DFT results

Q: What does DFT (r2SCAN) give for rhombohedral manganese hexafluorozirconate (R-3) (remark: doubtful)?
A: The me* is 1.95 m0.

Q: What does DFT (r2SCAN) give for rhombohedral Li₂TlAsBr₆ (R-3)?
A: The me* is 0.66 m0.

Q: What does DFT (PBEsol) give for Rb2K3AgO2Te (Pmm2)?
A: The me* is 0.54 m0.

Q: What does DFT (r2SCAN) give for trigonal MgZn₂As₂ (P-3m1)?
A: The me* is 0.18 m0.

Q: What does HSE12s+SOC give for Cs2Ag2TiS4 (C222)?
A: The me* is 0.71 m0.

Q: What does DFT (PBEsol) give for hexagonal Na₃Ca₃P₂Sb (P-62m)?
A: The me* is 0.22 m0.

Q: What does DFT-LDA give for tetragonal AgAlGeS₄ (I-4)?
A: The me* is 0.62 m0.

Q: What does DFT-LDA give for orthorhombic Cs₂Li₄BiSb (Pmm2)?
A: The me* is 0.16 m0.

Q: What does DFT (r2SCAN) give for monoclinic KNaTeBr₄Cl₂ (C2)?
A: The me* is 1.29 m0.

Q: What does DFT (r2SCAN) give for monoclinic Cu₂CdIn₂Se₃S₂ (Cm) (remark: doubtful: the gap is so narrow that the bands may be inverted)?
A: The me* is 0.07 m0.

Q: What does DFT (r2SCAN) give for MgZn4S3Te2 (R3m)?
A: The me* is 0.18 m0.

Q: What does r2SCAN+rVV10 give for rhombohedral GeBi₂S₄ (R-3m)?
A: The me* is 0.24 m0.